DFT results

With DFT (PBEsol), we obtain for Ag$_{2}$Na$_{3}$ (space group P4/mmm) (at a pressure of 1 GPa) an electronic density of states near the Fermi level (within about 0.2 eV) of 0.277 states/eV per atom. Calculations on MgZnO2 (space group Pmn21) with DFT (PBEsol) yield a reciprocal of the direction-averaged inverse hole effective mass of 0.829 m₀.